* cubic Cu2HfIn [Fm-3m, cubic]: r2SCAN meta-GGA N(EF) with SOC 0.30 per eV per atom
* orthorhombic PbCuHgO4 [Imma, orthorhombic]: r2SCAN+U N(EF) with SOC 0.01 per eV per atom